Calculated properties

Compound	Space group	Case	Theory	Remark	²⁵Mg quadrupolar coupling constant C_Q [MHz]
MgO	Fm-3m	Ag on Mg's site, charge +2, spin 1/2, about D4h symmetry, nucleus: Mg with 6 O at 2.05 to 2.17 Å, 3.03 Å from the atom with the most spin, mean of 8 alike	DD-PBE0 on HSE06 geometries	the sign means little, as η is near 1	-2.14